DFT results

Calculations on Ga4Nb3Zr2 in No. 14 with DFT (r2SCAN) yield a mean Bader basin volume (Zr) of 15.8 Å³, a mean Bader basin volume (Nb) of 17.0 Å³ and a mean Bader basin volume (Ga) of 19.6 Å³. Calculations on C12H16N2O5 in No. 2 with r2SCAN+rVV10 yield a hole mass (at 5° from [1−10]) of 11 m_e.